Relaxed structures from a DFT study of Pd on Al's site in Ga7AlAs8 (F-43m)

They can include metastable forms and reference structures, such as a clean host or a free molecule. Learned potentials proposed many of the starting structures, and made any amorphous part.

A periodic cell (Al3As32Ga28Pd, charge -1, net moment 2 μB), relaxed in HSE06:
64
Lattice="0 11.3396 0 -11.3396 0 0 0 0 11.3396" pbc="T T T"
Ga -2.844 2.841 0.001
Ga -5.67 5.664 0.005
Ga -8.496 8.493 0.002
As -7.084 1.416 1.416
As -1.415 1.425 1.416
As -9.919 4.252 1.415
As -4.246 4.261 1.436
As -7.073 7.089 1.433
As -1.391 7.097 1.39
As -9.912 9.923 1.416
As -4.238 9.944 1.389
Ga -2.833 0.006 2.832
Ga -0.001 2.842 2.843
Ga -2.828 5.73 2.827
Ga -11.328 8.503 2.832
Ga -5.606 8.507 2.826
Ga -8.494 11.334 2.845
Ga -5.685 2.86 2.859
Ga -8.476 5.651 2.858
As -9.937 1.4 4.25
As -1.436 4.263 4.247
As -4.226 7.111 4.223
As -7.072 9.899 4.247
As -1.39 9.945 4.238
As -4.254 1.424 4.253
As -7.085 4.252 4.315
As -9.911 7.081 4.254
Ga -8.51 2.825 5.65
Pd -5.638 5.699 5.639
Ga -2.829 8.507 5.605
Ga -2.864 2.863 5.685
Ga -0.002 5.664 5.669
Ga -8.472 8.472 5.685
Al -11.337 11.337 5.667
Ga -5.671 11.335 5.668
As -7.086 1.42 7.085
As -1.419 1.418 7.083
As -9.916 4.249 7.083
As -4.318 4.253 7.09
As -7.084 7.017 7.089
As -1.434 7.087 7.069
As -9.917 9.915 7.085
As -4.249 9.902 7.069
Ga -11.337 2.837 8.495
Ga -5.653 2.824 8.511
Ga -8.513 5.682 8.51
Ga -2.858 5.653 8.476
Ga -5.683 8.478 8.475
Ga -0.003 8.492 8.494
Ga -8.498 11.338 8.496
Ga -2.844 11.333 8.493
As -9.919 1.417 9.92
As -4.249 1.4 9.934
As -1.416 4.25 9.918
As -7.084 4.253 9.914
As -9.935 7.087 9.934
As -4.258 7.079 9.911
As -7.086 9.918 9.917
As -1.415 9.921 9.912
Ga -11.337 -0.001 11.337
Ga -8.495 2.84 11.336
Al -11.338 5.672 11.335
Ga -2.834 8.501 11.326
Al -5.665 11.337 11.335

A periodic cell (Al3As32Ga28Pd, charge -2, net moment 1 μB), relaxed in HSE06:
64
Lattice="0 11.3396 0 -11.3396 0 0 0 0 11.3396" pbc="T T T"
Al -5.658 -0.001 -0.001
Ga -5.662 5.666 0
Ga -8.498 8.49 0.009
As -7.103 1.388 1.381
As -1.419 1.427 1.411
As -9.924 4.257 1.412
As -4.246 4.254 1.432
As -7.072 7.081 1.437
As -1.391 7.089 1.408
As -9.917 9.919 1.419
As -4.241 9.933 1.402
Ga -5.707 2.807 2.804
Ga 0 2.84 2.841
Ga -2.851 5.737 2.846
Ga -11.313 8.488 2.849
Ga -8.498 11.328 2.848
Ga -2.827 11.338 2.836
Ga -8.447 5.608 2.87
Ga -5.599 8.485 2.852
As -4.25 1.422 4.242
As -1.434 4.262 4.245
As -1.392 9.93 4.245
As -9.942 1.395 4.252
As -7.026 4.191 4.254
As -9.88 7.069 4.266
As -4.257 7.068 4.269
As -7.072 9.899 4.257
Ga -8.482 2.84 5.608
Pd -5.732 5.702 5.637
Ga -2.85 8.492 5.601
Ga -2.879 2.876 5.69
Ga -11.336 5.667 5.669
Ga -8.452 8.47 5.73
Ga -5.663 11.337 5.67
Al -0.005 11.338 5.664
As -4.34 4.295 7.035
As -7.085 1.429 7.078
As -1.415 1.431 7.074
As -9.882 4.266 7.071
As -7.032 7.087 7.144
As -1.433 7.091 7.074
As -9.926 9.928 7.082
As -4.247 9.906 7.082
Ga -8.502 0.011 8.493
Ga -2.84 0.008 8.488
Ga -11.328 2.863 8.475
Ga -5.637 2.853 8.482
Ga -2.884 5.646 8.456
Ga -8.482 5.73 8.496
Ga -5.709 8.533 8.528
Ga -0.001 8.495 8.498
As -9.93 1.429 9.909
As -4.255 1.411 9.925
As -7.084 4.26 9.906
As -1.418 4.264 9.904
As -9.942 7.085 9.943
As -4.252 7.094 9.913
As -1.42 9.926 9.911
As -7.101 9.956 9.951
Ga -11.338 0.002 11.334
Ga -8.501 2.847 11.325
Ga -2.841 2.848 11.328
Al -0.005 5.672 11.338
Ga -2.826 8.498 11.337

A periodic cell (Al3As32Ga28Pd, charge -3), relaxed in HSE06:
64
Lattice="0 11.3396 0 -11.3396 0 0 0 0 11.3396" pbc="T T T"
Ga -2.845 2.843 0.005
Al -0.003 5.676 0.002
Ga -8.493 8.491 0.005
Al -5.66 11.332 0.002
As -7.093 1.398 1.388
As -1.422 1.416 1.421
As -9.937 4.243 1.388
As -4.257 4.254 1.442
As -7.081 7.078 1.441
As -1.405 7.088 1.406
As -9.92 9.915 1.42
As -4.248 9.931 1.405
Ga -2.85 0.008 2.849
Ga -0.006 2.842 2.845
Ga -5.743 2.852 2.848
Ga -8.484 5.592 2.848
Ga -11.328 8.487 2.848
Ga -8.494 11.329 2.845
Ga -2.865 5.74 2.865
Ga -5.596 8.472 2.864
As -9.943 1.393 4.246
As -1.405 9.931 4.246
As -4.26 1.446 4.259
As -7.05 4.285 4.266
As -1.442 4.255 4.258
As -4.291 7.045 4.291
As -9.891 7.074 4.259
As -7.081 9.894 4.258
Ga -8.47 2.867 5.579
Ga -2.864 8.473 5.595
Ga -2.85 2.853 5.742
Ga -11.338 5.667 5.669
Pd -5.661 5.673 5.658
Ga -8.483 8.484 5.741
Ga -5.668 11.338 5.668
Al -0.003 11.332 5.658
As -4.269 4.286 7.05
As -7.048 7.066 7.049
As -1.389 1.4 7.091
As -7.07 1.46 7.069
As -9.876 4.265 7.07
As -1.443 7.079 7.081
As -9.935 9.946 7.091
As -4.257 9.894 7.082
Ga -8.482 0.024 8.48
Ga -11.312 2.854 8.48
Ga -5.58 2.867 8.469
Ga -2.85 5.592 8.483
Ga -8.47 5.756 8.468
Ga -5.743 8.486 8.483
Ga -0.006 8.492 8.492
Ga -2.844 11.331 8.493
As -9.913 1.423 9.914
As -4.247 1.393 9.942
As -1.388 4.243 9.936
As -7.07 4.267 9.875
As -9.943 7.09 9.942
As -4.259 7.075 9.889
As -7.093 9.947 9.935
As -1.423 9.913 9.92
Ga -11.338 -0.001 11.335
Ga -8.48 2.856 11.312
Ga -5.668 5.667 11.337
Ga -2.85 8.486 11.329

A periodic cell (Al3As32Ga28Pd, charge +1), relaxed in HSE06:
64
Lattice="0 11.3396 0 -11.3396 0 0 0 0 11.3396" pbc="T T T"
Al -0.005 5.684 0.007
Al -5.651 11.331 0.007
As -7.083 1.432 1.421
As -1.412 1.417 1.414
As -9.904 4.252 1.421
As -4.242 4.26 1.406
As -7.075 7.094 1.406
As -1.428 7.083 1.417
As -9.919 9.924 1.413
As -4.253 9.908 1.417
Ga -8.5 0.009 2.829
Ga -11.327 2.835 2.829
Ga -5.619 2.85 2.845
Ga -8.487 5.717 2.844
Ga -2.838 5.666 2.845
Ga -5.67 8.498 2.845
Ga -0.009 8.51 2.819
Ga -2.826 11.326 2.82
As -9.919 1.416 4.248
As -4.239 1.4 4.246
As -1.407 4.251 4.242
As -9.936 7.096 4.247
As -7.083 9.93 4.243
As -1.422 9.913 4.244
As -7.082 4.256 4.276
As -4.283 7.053 4.278
Ga -2.796 2.808 5.641
Ga -8.527 8.54 5.64
Ga -5.67 0.002 5.665
Ga -8.508 2.828 5.69
Ga -11.335 5.665 5.664
Pd -5.684 5.651 5.714
Ga -2.836 8.499 5.674
Al -0.004 11.332 5.651
As -7.133 7.095 7.05
As -7.081 1.412 7.086
As -1.399 1.406 7.095
As -4.24 4.202 7.051
As -9.924 4.255 7.087
As -1.409 7.087 7.077
As -9.93 9.937 7.094
As -4.249 9.925 7.077
Ga -8.502 0.007 8.505
Ga -2.831 0.003 8.507
Ga -11.328 2.834 8.506
Ga -5.666 2.826 8.5
Ga -8.509 5.669 8.501
Ga -2.837 5.692 8.48
Ga -11.333 8.505 8.507
Ga -5.645 8.498 8.48
As -9.917 1.418 9.93
As -4.254 1.41 9.926
As -1.42 4.249 9.91
As -7.078 4.257 9.904
As -9.927 7.082 9.925
As -4.256 7.08 9.914
As -7.087 9.915 9.91
As -1.417 9.919 9.919
Ga -11.336 0 11.337
Ga -8.488 2.847 11.329
Ga -2.83 2.831 11.332
Ga -5.671 5.665 11.331
Ga -8.505 8.505 11.332
Ga -2.832 8.504 11.336

A periodic cell (Al3As32Ga28Pd, net moment 3 μB), relaxed in HSE06:
64
Lattice="0 11.3396 0 -11.3396 0 0 0 0 11.3396" pbc="T T T"
Al -0.005 5.679 0.004
Ga -2.83 8.505 0.001
Al -5.655 11.329 0.004
As -7.088 1.413 1.404
As -1.416 1.411 1.415
As -9.922 4.247 1.405
As -4.246 4.25 1.409
As -7.087 7.09 1.409
As -1.421 7.087 1.42
As -9.925 9.921 1.414
As -4.248 9.914 1.421
Ga -8.505 0.004 2.826
Ga -11.332 2.831 2.826
Ga -5.662 2.834 2.823
Ga -8.502 5.675 2.824
Ga -2.841 5.668 2.84
Ga -5.668 8.495 2.841
Ga -0.002 8.505 2.83
Ga -2.832 11.334 2.831
As -9.928 1.407 4.248
As -4.248 1.417 4.248
As -7.092 4.244 4.228
As -1.408 4.25 4.245
As -9.92 7.088 4.248
As -7.087 9.927 4.245
As -1.422 9.914 4.248
As -4.275 7.061 4.275
Ga -5.666 0.001 5.665
Ga -8.501 2.834 5.655
Ga -2.824 2.835 5.661
Pd -5.689 5.646 5.685
Ga -11.335 5.67 5.665
Ga -8.501 8.511 5.66
Ga -2.841 8.495 5.669
Al -0.005 11.33 5.655
As -7.08 1.421 7.08
As -1.405 1.414 7.087
As -4.231 4.246 7.09
As -9.914 4.255 7.079
As -7.089 7.104 7.09
As -1.409 7.09 7.086
As -9.921 9.93 7.087
As -4.246 9.927 7.086
Ga -8.498 0.007 8.497
Ga -2.826 0.004 8.504
Ga -11.329 2.838 8.497
Ga -5.656 2.834 8.501
Ga -8.501 5.679 8.501
Ga -2.825 5.675 8.501
Ga -11.331 8.509 8.505
Ga -5.66 8.511 8.501
As -9.919 1.417 9.917
As -4.249 1.407 9.927
As -1.407 4.248 9.92
As -7.08 4.255 9.914
As -9.928 7.087 9.927
As -4.248 7.088 9.92
As -7.088 9.929 9.92
As -1.414 9.921 9.924
Ga -11.334 0.002 11.334
Ga -8.498 2.838 11.328
Ga -2.828 2.831 11.332
Ga -5.666 5.67 11.335
Ga -8.505 8.509 11.331

A periodic cell (Al3As32Ga28Pd, charge +1), relaxed in DD-RSH-CAM:
64
Lattice="0 11.3396 0 -11.3396 0 0 0 0 11.3396" pbc="T T T"
Ga -8.509 2.826 0.012
Ga -5.676 5.66 0
As -7.078 1.429 1.436
As -1.411 1.425 1.411
As -9.905 4.257 1.435
As -4.236 4.277 1.421
As -7.059 7.099 1.421
As -1.384 7.098 1.385
As -9.911 9.925 1.411
As -4.238 9.95 1.386
Ga -2.818 0.001 2.82
Ga 0.001 2.841 2.84
Ga -2.816 5.728 2.814
Ga -11.334 8.517 2.821
Ga -5.607 8.518 2.815
Ga -8.495 11.336 2.841
Ga -5.622 2.87 2.858
Ga -8.466 5.714 2.858
As -9.926 1.41 4.248
As -1.426 4.277 4.237
As -4.25 7.083 4.232
As -7.058 9.909 4.237
As -1.39 9.945 4.241
As -4.253 1.399 4.253
As -9.935 7.083 4.253
As -7.086 4.25 4.356
Ga -2.866 2.874 5.625
Ga -8.461 8.47 5.627
Ga -2.826 8.509 5.605
Al -11.335 0.001 5.652
Ga -8.527 2.811 5.699
Pd -5.651 5.688 5.658
Ga -0.001 5.66 5.675
Ga -5.677 11.334 5.676
As -7.096 1.399 7.095
As -1.436 1.431 7.074
As -9.938 4.24 7.095
As -4.37 4.244 7.099
As -7.096 6.963 7.102
As -1.426 7.098 7.057
As -9.905 9.9 7.074
As -4.238 9.909 7.057
Ga -5.704 2.801 8.538
Ga -0.01 2.828 8.504
Ga -8.539 5.631 8.541
Ga -2.861 5.713 8.467
Ga -5.625 8.474 8.467
Ga 0 8.498 8.492
Ga -8.506 11.325 8.504
Ga -2.839 11.336 8.492
As -9.923 1.411 9.92
As -4.246 1.405 9.929
As -7.099 4.237 9.942
As -1.435 4.258 9.902
As -9.933 7.09 9.931
As -4.252 7.085 9.937
As -7.078 9.901 9.904
As -1.411 9.925 9.908
Ga -11.336 0 11.336
Al -5.655 0.001 11.334
Ga -2.837 2.841 11.337
Al -11.335 5.681 11.335
Ga -8.496 8.498 11.338
Ga -2.817 8.518 11.335

A periodic cell (Al3As32Ga28Pd, net moment 1 μB), relaxed in DD-RSH-CAM:
64
Lattice="0 11.3396 0 -11.3396 0 0 0 0 11.3396" pbc="T T T"
Ga -8.52 2.827 0.008
Ga -5.67 5.664 0.005
Ga -2.812 8.518 0.001
As -7.09 1.408 1.411
As -1.41 1.429 1.409
As -9.914 4.263 1.431
As -4.239 4.265 1.422
As -7.07 7.098 1.42
As -1.383 7.094 1.397
As -9.914 9.921 1.415
As -4.232 9.961 1.383
Ga -2.816 0.005 2.827
Ga -5.659 2.835 2.821
Ga -0.004 2.844 2.844
Ga -2.84 5.734 2.82
Ga -11.323 8.505 2.836
Ga -5.612 8.527 2.802
Ga -8.503 11.335 2.842
Ga -8.45 5.674 2.861
As -4.258 1.407 4.243
As -1.435 4.281 4.238
As -4.264 7.105 4.222
As -7.062 9.91 4.238
As -1.392 9.938 4.246
As -9.933 1.41 4.254
As -7.038 4.22 4.309
As -9.905 7.073 4.259
Ga -2.892 2.888 5.634
Ga -2.845 8.504 5.603
Al 0 0.003 5.655
Ga -8.502 2.825 5.66
Pd -5.639 5.683 5.665
Ga -0.001 5.665 5.673
Ga -8.437 8.457 5.654
Ga -5.671 11.334 5.674
As -7.1 1.403 7.088
As -1.437 1.444 7.068
As -4.379 4.244 7.12
As -9.91 4.254 7.08
As -7.033 7.009 7.136
As -1.432 7.098 7.061
As -9.906 9.901 7.067
As -4.24 9.912 7.069
Ga -2.837 0.002 8.487
Ga -5.71 2.796 8.546
Ga -0.003 2.848 8.486
Ga -8.509 5.662 8.524
Ga -2.879 5.706 8.468
Ga -5.648 8.509 8.506
Ga 0 8.496 8.49
Ga -8.513 11.329 8.5
As -9.934 1.419 9.91
As -4.245 1.403 9.931
As -7.103 4.244 9.946
As -1.433 4.265 9.896
As -9.935 7.083 9.928
As -4.249 7.099 9.943
As -7.085 9.928 9.923
As -1.41 9.927 9.906
Ga -11.337 0 11.335
Al -5.662 0.004 11.333
Ga -2.837 2.845 11.333
Al 0 5.677 11.333
Ga -8.502 8.499 11.335

A periodic cell (Al3As32Ga28Pd, charge -1, net moment 2 μB), relaxed in DD-RSH-CAM:
64
Lattice="0 11.3396 0 -11.3396 0 0 0 0 11.3396" pbc="T T T"
Ga -2.844 2.841 0.001
Ga -5.67 5.664 0.005
Ga -8.495 8.493 0.002
As -7.081 1.415 1.414
As -1.415 1.425 1.415
As -9.92 4.255 1.412
As -4.246 4.261 1.436
As -7.073 7.088 1.433
As -1.388 7.096 1.387
As -9.912 9.923 1.415
As -4.24 9.947 1.386
Ga -2.833 0.008 2.832
Ga -0.001 2.843 2.843
Ga -2.826 5.729 2.825
Ga -11.327 8.502 2.833
Ga -5.607 8.509 2.824
Ga -8.493 11.334 2.844
Ga -5.685 2.861 2.86
Ga -8.475 5.651 2.859
As -1.436 4.262 4.247
As -4.223 7.114 4.22
As -7.072 9.899 4.248
As -1.387 9.948 4.24
As -9.94 1.396 4.252
As -4.254 1.424 4.254
As -7.084 4.253 4.318
As -9.911 7.08 4.255
Pd -5.636 5.7 5.637
Ga -2.827 8.509 5.606
Ga -8.512 2.824 5.65
Ga -2.865 2.864 5.686
Ga -0.002 5.664 5.669
Ga -8.471 8.471 5.685
Al -11.338 11.336 5.668
Ga -5.671 11.334 5.669
As -7.086 1.42 7.085
As -1.417 1.417 7.08
As -9.916 4.249 7.083
As -4.321 4.254 7.089
As -7.083 7.014 7.088
As -1.434 7.087 7.07
As -9.918 9.918 7.081
As -4.249 9.902 7.07
Ga -8.498 -0.001 8.496
Ga -11.337 2.837 8.495
Ga -5.653 2.822 8.513
Ga -8.515 5.682 8.512
Ga -2.859 5.652 8.476
Ga -5.684 8.476 8.474
Ga -0.003 8.492 8.493
Ga -2.844 11.333 8.492
As -9.919 1.417 9.92
As -4.252 1.396 9.938
As -7.085 4.252 9.915
As -1.414 4.253 9.919
As -9.939 7.084 9.938
As -4.258 7.079 9.911
As -7.083 9.92 9.919
As -1.415 9.922 9.912
Ga -11.337 0 11.337
Ga -8.496 2.839 11.336
Al 0.001 5.67 11.336
Ga -2.834 8.501 11.325
Al -5.666 11.337 11.336

A periodic cell (Al3As32Ga28Pd, charge -2, net moment 1 μB), relaxed in DD-RSH-CAM:
64
Lattice="0 11.3396 0 -11.3396 0 0 0 0 11.3396" pbc="T T T"
Ga -5.663 5.666 0
Al -0.007 5.67 -0.001
Ga -8.498 8.489 0.009
Al -5.658 11.338 0
As -7.102 1.384 1.377
As -1.419 1.427 1.411
As -9.925 4.26 1.409
As -4.245 4.254 1.431
As -7.072 7.081 1.438
As -1.388 7.088 1.406
As -9.918 9.919 1.419
As -4.242 9.935 1.399
Ga -2.826 -0.001 2.836
Ga -5.705 2.803 2.801
Ga 0 2.841 2.842
Ga -2.849 5.735 2.844
Ga -11.311 8.486 2.85
Ga -8.498 11.327 2.849
Ga -8.447 5.607 2.871
Ga -5.599 8.486 2.851
As -4.249 1.422 4.242
As -1.434 4.262 4.246
As -1.389 9.931 4.247
As -9.946 1.391 4.255
As -7.026 4.186 4.25
As -9.878 7.069 4.267
As -4.255 7.069 4.269
As -7.073 9.898 4.257
Ga -8.484 2.838 5.608
Pd -5.737 5.704 5.635
Ga -2.848 8.493 5.602
Ga -2.881 2.876 5.692
Ga -11.336 5.667 5.669
Ga -8.452 8.47 5.731
Ga -5.663 11.337 5.67
Al -0.007 11.337 5.666
As -4.343 4.298 7.032
As -7.084 1.43 7.078
As -1.412 1.43 7.07
As -9.881 4.266 7.071
As -7.032 7.091 7.149
As -1.434 7.09 7.075
As -9.928 9.93 7.079
As -4.246 9.906 7.083
Ga -8.502 0.012 8.492
Ga -2.839 0.009 8.487
Ga -11.328 2.864 8.475
Ga -5.635 2.854 8.482
Ga -2.885 5.644 8.455
Ga -8.485 5.731 8.498
Ga -5.708 8.536 8.532
Ga -0.001 8.495 8.497
As -9.93 1.43 9.908
As -4.258 1.408 9.929
As -7.084 4.26 9.905
As -1.416 4.268 9.905
As -9.947 7.082 9.947
As -4.251 7.094 9.913
As -1.42 9.926 9.911
As -7.1 9.96 9.954
Ga -11.338 0.003 11.334
Ga -8.502 2.848 11.324
Ga -2.84 2.849 11.328
Ga -2.826 8.497 11.337

A periodic cell (Al3As32Ga28Pd, charge -3), relaxed in DD-RSH-CAM:
64
Lattice="0 11.3396 0 -11.3396 0 0 0 0 11.3396" pbc="T T T"
Ga -2.845 2.844 0.004
Al -0.005 5.676 0.004
Ga -8.493 8.491 0.005
Al -5.66 11.331 0.004
As -7.09 1.397 1.385
As -1.422 1.417 1.421
As -9.938 4.245 1.385
As -4.257 4.254 1.442
As -7.081 7.078 1.442
As -1.404 7.085 1.405
As -9.92 9.915 1.42
As -4.251 9.932 1.404
Ga -2.851 0.008 2.85
Ga -0.006 2.843 2.845
Ga -5.743 2.851 2.848
Ga -8.484 5.592 2.848
Ga -11.328 8.486 2.849
Ga -8.493 11.33 2.845
Ga -2.866 5.74 2.866
Ga -5.597 8.471 2.865
As -1.404 9.931 4.249
As -9.946 1.39 4.251
As -4.26 1.447 4.259
As -7.048 4.287 4.266
As -1.443 4.254 4.258
As -4.293 7.043 4.293
As -9.89 7.075 4.259
As -7.082 9.893 4.258
Ga -8.469 2.867 5.577
Ga -2.865 8.472 5.595
Ga -2.85 2.852 5.743
Ga -11.338 5.667 5.669
Pd -5.66 5.673 5.657
Ga -8.484 8.484 5.742
Ga -5.668 11.338 5.669
Al -0.004 11.33 5.658
As -4.269 4.288 7.047
As -7.046 7.065 7.046
As -1.385 1.398 7.088
As -7.069 1.462 7.069
As -9.874 4.266 7.07
As -1.443 7.079 7.082
As -9.937 9.949 7.088
As -4.257 9.893 7.083
Ga -8.48 0.025 8.479
Ga -11.311 2.855 8.479
Ga -5.578 2.867 8.468
Ga -2.85 5.592 8.483
Ga -8.469 5.759 8.468
Ga -5.743 8.485 8.483
Ga -0.005 8.491 8.492
Ga -2.845 11.331 8.492
As -9.912 1.423 9.914
As -4.251 1.39 9.945
As -1.386 4.246 9.937
As -7.07 4.267 9.872
As -9.946 7.085 9.945
As -4.259 7.076 9.889
As -7.09 9.95 9.937
As -1.423 9.913 9.919
Ga -11.338 -0.001 11.335
Ga -8.479 2.856 11.311
Ga -5.668 5.667 11.336
Ga -2.851 8.485 11.329

A periodic cell (Al3As32Ga28Pd, charge +1), relaxed in DD-RSH-CAM:
64
Lattice="0 11.3396 0 -11.3396 0 0 0 0 11.3396" pbc="T T T"
Al -0.005 5.685 0.009
Al -5.65 11.331 0.008
As -7.081 1.43 1.417
As -1.413 1.417 1.414
As -9.906 4.254 1.417
As -4.24 4.262 1.406
As -7.073 7.095 1.406
As -1.427 7.08 1.416
As -9.919 9.923 1.413
As -4.255 9.909 1.415
Ga -8.5 0.008 2.829
Ga -11.328 2.837 2.83
Ga -5.617 2.849 2.843
Ga -8.488 5.719 2.842
Ga -2.842 5.67 2.849
Ga -5.666 8.494 2.849
Ga -0.009 8.509 2.82
Ga -2.826 11.326 2.82
As -4.239 1.399 4.247
As -1.408 4.253 4.241
As -9.937 7.097 4.247
As -7.082 9.929 4.242
As -1.419 9.915 4.247
As -9.921 1.414 4.251
As -7.081 4.256 4.271
As -4.294 7.042 4.29
Ga -2.794 2.808 5.641
Ga -8.527 8.541 5.641
Ga -5.67 0.002 5.665
Ga -8.507 2.83 5.689
Pd -5.693 5.642 5.716
Ga -11.334 5.666 5.664
Ga -2.839 8.496 5.669
Al -0.004 11.331 5.65
As -4.238 4.207 7.049
As -7.129 7.096 7.047
As -7.081 1.413 7.086
As -1.395 1.403 7.093
As -9.923 4.256 7.087
As -1.41 7.088 7.075
As -9.933 9.941 7.092
As -4.248 9.925 7.075
Ga -8.501 0.008 8.505
Ga -2.832 0.003 8.506
Ga -11.326 2.835 8.506
Ga -5.664 2.828 8.499
Ga -8.507 5.671 8.5
Ga -2.836 5.692 8.481
Ga -11.333 8.504 8.506
Ga -5.645 8.499 8.48
As -9.917 1.418 9.93
As -4.257 1.407 9.929
As -7.077 4.258 9.902
As -1.416 4.252 9.913
As -9.929 7.078 9.928
As -4.257 7.079 9.913
As -7.084 9.919 9.914
As -1.418 9.918 9.919
Ga -11.337 0 11.337
Ga -8.487 2.848 11.327
Ga -2.831 2.832 11.332
Ga -5.671 5.665 11.331
Ga -8.504 8.504 11.332
Ga -2.833 8.503 11.335

A periodic cell (Al3As32Ga28Pd, net moment 3 μB), relaxed in DD-RSH-CAM:
64
Lattice="0 11.3396 0 -11.3396 0 0 0 0 11.3396" pbc="T T T"
Al -0.007 5.679 0.006
Ga -2.831 8.505 0.002
Al -5.656 11.328 0.006
As -7.086 1.411 1.401
As -1.415 1.419 1.415
As -9.924 4.25 1.4
As -4.247 4.255 1.412
As -7.081 7.088 1.412
As -1.421 7.082 1.421
As -9.918 9.921 1.414
As -4.254 9.915 1.42
Ga -8.502 0.003 2.833
Ga -11.333 2.835 2.833
Ga -5.658 2.832 2.823
Ga -8.504 5.677 2.823
Ga -2.849 5.674 2.849
Ga -5.662 8.486 2.849
Ga -0.002 8.505 2.83
Ga -2.831 11.334 2.83
As -4.248 1.415 4.247
As -7.088 4.248 4.224
As -1.413 4.256 4.247
As -9.92 7.089 4.247
As -7.08 9.923 4.247
As -9.93 1.406 4.256
As -4.288 7.048 4.289
As -1.421 9.915 4.253
Ga -5.667 0.003 5.667
Ga -8.497 2.839 5.652
Ga -2.825 2.834 5.658
Pd -5.697 5.639 5.692
Ga -11.333 5.669 5.667
Ga -8.502 8.511 5.658
Ga -2.848 8.487 5.662
Al -0.007 11.328 5.656
As -7.08 1.43 7.079
As -1.402 1.411 7.084
As -9.907 4.257 7.079
As -4.227 4.252 7.085
As -7.084 7.109 7.084
As -1.413 7.088 7.081
As -9.924 9.934 7.085
As -4.247 9.923 7.08
Ga -8.495 0.011 8.495
Ga -2.834 0.004 8.501
Ga -11.325 2.84 8.495
Ga -5.652 2.84 8.496
Ga -8.496 5.684 8.495
Ga -2.825 5.678 8.503
Ga -11.332 8.502 8.501
Ga -5.658 8.512 8.502
As -9.919 1.416 9.919
As -4.258 1.407 9.929
As -7.079 4.257 9.906
As -1.402 4.25 9.923
As -9.929 7.077 9.929
As -4.248 7.089 9.92
As -7.086 9.933 9.924
As -1.415 9.92 9.916
Ga -8.495 2.84 11.323
Ga -2.834 2.834 11.332
Ga -5.667 5.669 11.332
Ga -8.502 8.501 11.332
Ga -11.338 11.338 11.336
